Computed values

crystal & symmetry & system & theory & result \\
\hline
ZnInAlS4 & I-4 & -3% biaxial strain in the (100) plane & PET-OMat-S (machine-learned potential) & strain energy 8.501 meV per atom; avg. in-plane stress (+ = tension) -2.018 GPa \\
AgSnGaF6 & P312 & -3% biaxial strain in the (11-20) plane & LDA & strain energy 0.416 meV per atom; avg. in-plane stress (+ = tension) -0.113 GPa \\
anatase TiO2 & I41/amd & +4.5% shear strain between [100] and [001] & GGA-PBEsol & strain energy 3.353 meV per atom; shear stress component 2.112 GPa \\
tetragonal CeSnO4 & P4/mmm & -4.5% biaxial strain in (001), no Poisson relaxation & SevenNet-l3i5 (machine-learned potential) & strain energy 81.44 meV per atom; avg. in-plane stress (+ = tension) -24.88 GPa \\
rhombohedral InAlO3 & R3m & uniaxial [11-20] strain of +1.5%, laterally clamped & PET-OMAD-S (machine-learned potential) & strain energy 2.211 meV per atom; uniaxial stress (+ tensile, − compressive) 4.284 GPa \\
tetragonal Si5CGe4 & I-4m2 & strained +2.4% in shear between [110] and [001] & HSE & strain energy 2.823 meV per atom; shear stress component 2.012 GPa \\
beta-cristobalite SiO2 & I-42d & uniaxial strain ε = +2% along [110] & non-SCC DFTB (tight binding) & strain energy 0.860 meV per atom; uniaxial stress (+ tensile, − compressive) 0.987 GPa \\
rock-salt BaTe & Fm-3m & +0.75% biaxial strain in the (001) plane & LDA & strain energy 1.413 meV per atom; avg. in-plane stress (+ = tension) 0.737 GPa \\
cuprite (Cu2O) & - & uniaxial strain ε = +2.25% along [111] & PET-OMAD-S (machine-learned potential) & strain energy -0.539 meV per atom; uniaxial stress (+ tensile, − compressive) -0.205 GPa \\
trigonal Ga2AlAs3 & P3m1 & +3.6% biaxial strain in (0001), no Poisson relaxation & GGA-PBEsol & strain energy 29.65 meV per atom; avg. in-plane stress (+ = tension) 5.344 GPa \\
cubic ZrAuGa & F-43m & uniaxial strain ε = -0.75% along [001] & r²SCAN & strain energy 0.391 meV per atom; uniaxial stress (+ tensile, − compressive) -0.789 GPa \\
rhombohedral InGa3P2Sb2 & R3m & strained +1.5% in shear between [11-20] and [1-100] & HISS & strain energy 1.185 meV per atom; shear stress component 0.912 GPa \\